| Formula | Symmetry | Theory | Result |
|---|---|---|---|
| hexagonal K2Cs | P6_3/mmc | r²SCAN | cesium 5p occupation number per atom 6.0; Cs 5p-band center vs. EF (occupied states) -11.10 eV; potassium 3p occupation number per atom 6.0; K 3p-band center vs. EF (occupied states) -16.36 eV |
| LaAg2Zn | Fm-3m | r²SCAN | plasma energy 5.23 eV; Fermi velocity vF (rms) 4.51 ×10⁵ m/s; bulk resistivity × electron mean free path 9.32 ×10⁻¹⁶ Ω m² |
| CaAg3In2 | C2/m | r²SCAN | width of the hyperbolic region 0.00 eV; ⟨ε2^inter⟩ (800–2500 nm) 47 |
| monoclinic AuAg3La4 | Pm | r²SCAN | average atomic basin volume of lanthanum from Bader analysis 26.1 Å^3; average atomic basin volume of silver from Bader analysis 29.9 Å^3; average atomic basin volume of gold from Bader analysis 32.7 Å^3 |